{"compound": "V2IrC", "space_group": "R3m", "method": "DFT (r2SCAN)", "V/N [Å³/atom]": 11.4}
{"compound": "thallium(I) orthovanadate", "space_group": "Imm2, #44", "method": "DFT-PBEsol", "V/N [Å³/atom]": 19.1}